According to HSE06, HfTiTe3 (P21/m) has a calculated band gap of 0.00 eV. At the r2SCAN+rVV10 level, Cu2LaBaSb2 (P-3m1, no. 164) shows a states at the Fermi level per eV per atom of its element (Ba 5d) of 0.73, a states at the Fermi level per eV per atom of its element (La 5d) of 1.41, a states at the Fermi level per eV per atom of its element (La 4f) of 0.090, a states at the Fermi level per eV per atom of its element (Cu 3d) of 0.047, a states at the Fermi level per eV per atom of its element (Sb 5s) of 0.003 and a states at the Fermi level per eV per atom of its element (Sb 5p) of 0.11. According to r²SCAN, IrCaF6 (R-3, no. 148) has an electron density of states mass of 5.7 m_e, an effective density of conduction states at 300 K of 3.4e+20 per cm³, a distance to the next conduction band of its spin of 2.90 eV, a distance to the conduction bottom of the other spin of 2.72 eV, a hole mass of 13 m_e and a hole density of states mass of 17 m_e. At the HSE06 level, Tb3Rb3TeS8 (R-3m, no. 166) (remark: 4f levels left out) shows a calculated band gap of 2.50 eV.